crystal; functional; remark; log10 of the forward rate constant in s⁻¹ (200 °C, per site at unit coverages); log10 of the forward rate constant in s⁻¹ (300 °C, per site at unit coverages); log10 of the forward rate constant in s⁻¹ (400 °C, per site at unit coverages)
reaction MoH2Cp2* + H* → MoH2(Cp)* + CpH* on Mo/N-terminated β-Mo2N(001); harmonic transition-state theory on rev-vdW-DF2; "this method missed its lab check on barriers; an adsorbate's ring lies on the surface, and has nearly left its metal; the saddle is only one stage's, and another may be higher; DFT didn't follow the whole path"; -3.2; -0.3; 1.7